Ta (#229), H interstitial at a ⟨100⟩ edge dislocation, slip vector ⟨100⟩ on (011), line sense along ⟨011⟩, one defect per 9.3 Å of dislocation length by DFT-PBEsol => nearest-neighbor distance of H at the dislocation core 1.98 Å, Loewdin partial charge of the hydrogen atom at the dislocation core -0.15 e, core-centre distance of the minimum-energy site 2.4 Å, excess Voronoi volume of its most stable site in the clean dislocation core 10.5 %